Computed values

We ran r2SCAN+U on MnO3Sr (space group C2/c, monoclinic) and found that its m_h* at 4° from [10−1] is 2.6 m_e, its hole mass along the b-axis is 2.7 m_e and its m_h* at 11° from [101] is 8.0 m_e.

When Br6Tl2V (space group C2/m, monoclinic) is calculated with r2SCAN+U+rVV10, the hole mass along the b-axis is 2.6 m_e, the m_h* at 12° from [101] is 5.5 m_e and the m_h* at 12° from [10−1] is 8.7 m_e.

We ran r2SCAN+rVV10 on C18H16Cl2N4O2S2 (space group P-1) and found that its m_h* at 9° from [110] is 3.7 m_e and its m_h* at 12° from [1−10] is 7.8 m_e.

When Mn3NbO16P4 (space group P1, triclinic) is calculated with r2SCAN+U, the hole mass parallel to the c-axis is 39 m_e.

We ran r2SCAN+rVV10 on CaNa2Se4Zn2 (space group C2/m, monoclinic) and found that its hole mass along the b-axis is 0.35 m_e, its m* of holes at 6° from the c-axis is 0.83 m_e and its hole effective mass at 6° from the normal to the bc plane is 6.8 m_e.

When TlAcCl (space group R-3m) is calculated with r2SCAN+rVV10, the in-plane (ab) hole effective mass is 1.6 m_e and the hole mass parallel to the c-axis is 4.7 m_e.

When FrK2Cu3As2 (space group R-3m) is calculated with r2SCAN+rVV10, the in-plane (ab) hole effective mass is 0.86 m_e and the hole mass parallel to the c-axis is 1.4 m_e.

When CrO7P2Sr (space group P21/c, monoclinic) is calculated with r2SCAN+U, the hole mass along the b-axis is 35 m_e.